{"compound": "As2In2ORb2", "space_group": "C2/m", "method": "GGA-PBEsol", "VRH shear modulus G [GPa]": 17.59, "VRH-averaged elastic modulus E [GPa]": 43.58, "Hill-averaged Poisson ratio": 0.239, "aggregate compressional wave velocity V_P [km s⁻¹]": 3.216, "S-wave velocity of the polycrystalline material [km s⁻¹]": 1.884, "Debye temperature from elastic constants [K]": 207.0}
{"compound": "CuPdV3", "space_group": "I4mm", "method": "GGA-PBEsol", "N(E) within ~0.2 eV of E_F [states/eV per atom]": 0.896, "VRH shear modulus G [GPa]": 59.44, "VRH-averaged elastic modulus E [GPa]": 162.3, "single-crystal elastic constant C11 [GPa]": 250.8, "single-crystal elastic constant C12 [GPa]": 182.4, "single-crystal elastic constant C13 [GPa]": 166.7}
{"compound": "As2Ga4NSb", "space_group": "I-42m", "method": "HSE12", "calculated electronic band gap [eV]": 1.30}
{"compound": "Pt2S2Se4Sn", "space_group": "C2/m", "system": "atomically thin sheet, 1 layer", "method": "r²SCAN+D3(BJ)", "formation energy [eV atom⁻¹]": -0.42}
{"compound": "Ge7Si5C2", "space_group": "R3m", "system": "neutral Si vacancy (next to 4 Ge), 42-atom cell, from the pure elements", "method": "r²SCAN", "ΔE_f [eV]": 1.51}
{"compound": "AgBGeO4", "space_group": "I-4", "system": "(100) surface plane, 4.9 Å film", "method": "MACE-MPA-0+D3(BJ) (machine-learned potential)", "specific surface energy [J/m²]": 0.54}
{"compound": "hexagonal Si2W", "system": "point defect Au_W, 1 in 9", "method": "SevenNet-l3i5+D3(BJ) (machine-learned potential)", "substitutional energy [eV]": 2.77}
{"compound": "IrMg3Pt2Y3", "space_group": "P31m", "system": "point defect Va_Mg^{×}, 27-atom cell", "method": "r²SCAN", "N(E) within ~0.4 eV of E_F [states/eV per atom]": 0.601}